- Si(110) at 1 ML H coverage (one H on every top-layer Si), reaction Si2H6 → SiH2(SiH3)* + H* (opening one of the surface's Si-Si bonds), surface cell area 1.25 nm², p = 10 Pa: transition-state theory on HSE06-D3(BJ)//r2SCAN+rVV10 (remark: r2SCAN+rVV10 missed its lab check on sticking probabilities; with estimated vibrations) log10 of the rate constant from the adsorbed state in s⁻¹ at 250 °C -11.7
- amorphous InGaZnO4 quenched at 3 K/ps, O atom (of a hydroxyl; neighbours Zn at 1.94 Å (which has 4 O), In at 2.11 Å (5 O); H at 0.990 Å; 0.99 Å from the defect) at interstitial H (charge +1; as a hydroxyl; nearest metals Zn at 2.5 Å, In at 2.6 Å, Ga at 2.9 Å, Zn at 2.9 Å and Zn at 3.1 Å): HSE06 on r2SCAN geometries (remark: such values missed their lab check; a learned potential made the glass; includes a lasting rearrangement of the glass) C_Q(¹⁷O) -4.68 MHz, EFG tensor asymmetry 0.50
- Cl-terminated α-cristobalite SiO2(101) (4.9 Cl/nm²), reaction HfCl4 → HfCl3* + Cl* (opening one of the surface's Si-O bonds), surface cell area 1.63 nm², p = 10 Pa: transition-state theory on ωB97M-V//r2SCAN+rVV10 (remark: r2SCAN+rVV10 missed its lab check on sticking probabilities; the product can fall back, so it assumes a further step that takes 1 s) log10 of the net rate per site in s⁻¹ at 150 °C, ignoring competing reactions -30.6, log10 of the net rate per site in s⁻¹ at 250 °C, ignoring competing reactions -27.3, log10 of the net rate per site in s⁻¹ at 350 °C, ignoring competing reactions -25.0, log10 of the net rate per site in s⁻¹ at 450 °C, ignoring competing reactions -23.3
- reaction Ru(EtCp)2(g) + 7 N2H4(g) → Ru(s) + 14 HCN(g) + 16 H2(g): ωB97M-V with measured sublimation enthalpies (remark: this method missed its lab check) change in enthalpy on reaction, ΔH, at 298 K 12.86 eV
- bare Mo(110) surface, reaction MoO2Cl2 → MoO2Cl* + Cl* at a full inhibitor layer of 2,2,6,6-tetramethyl-3,5-heptanedione (enol) (bound by Hthd → C11H19O2* + ½ H2; 1.3 per nm²), surface cell area 1.54 nm², p = 10 Pa: transition-state theory on rev-vdW-DF2//r2SCAN+rVV10 (remark: not checked against measurements; an upper limit; with estimated vibrations) log10 of the net rate per site in s⁻¹ at 250 °C, ignoring competing reactions 4.2, log10 of the net rate per site in s⁻¹ at 400 °C, ignoring competing reactions 4.2, log10 of the net rate per site in s⁻¹ at 550 °C, ignoring competing reactions 4.1
- solid Mo2Cl10, molecular crystal, space group Pnma, 4 formula units per primitive cell: rev-vdW-DF2 (remark: this method missed its lab check on differences between like compounds; melting and decomposition are ignored; the crystal's vibrations may need more k-points; the crystal's electronic state is unsure; this functional's sublimation energies depend on the pseudopotentials) log10 of the vapor pressure in Pa at 25 °C -1.6, log10 of the vapor pressure in Pa at 50 °C -0.3, log10 of the vapor pressure in Pa at 100 °C 1.7, log10 of the vapor pressure in Pa at 150 °C 3.3, solid–vapour equilibrium temperature at 1 Torr 384 K
- Al(N(CH3)2)2(acac) adsorbed on Al-terminated θ-CuAl2(001), acac: acetylacetonate: optB88-vdW//rev-vdW-DF2 (remark: the same calculation in rev-vdW-DF2 missed its lab check on binding energies) harmonic Gibbs free energy of adsorption at 10 Pa and 200 °C -1.24 eV, harmonic Gibbs free energy of adsorption at 10 Pa and 300 °C -0.89 eV, harmonic Gibbs free energy of adsorption at 10 Pa and 400 °C -0.55 eV
- gaseous Ru(Me-amd)2, name: bis(N,N'-dimethylacetamidinato)ruthenium: ωB97M-V//ωB97X-D3(BJ) (remark: not checked against measurements; a ground state's spin is unsure) ionization energy (adiabatic) 6.22 eV
- monoclinic HfO2 (P21/c), W on Hf's site, charge -1, spin 3/2, about C1 symmetry, nucleus: O with 3 Hf at 2.07 to 2.13 Å and 1 W at 2.72 Å, 2.72 Å from the atom with the most spin: DD-PBE0 on HSE06 geometries a_iso(¹⁷O) -14.2 MHz, ¹⁷O axial hyperfine parameter b with A∥ = a + 2b -1.83 MHz, eQV_zz/h at the ¹⁷O nucleus 1.73 MHz, integrated spin magnetization in the atom's Voronoi volume 0.062 electrons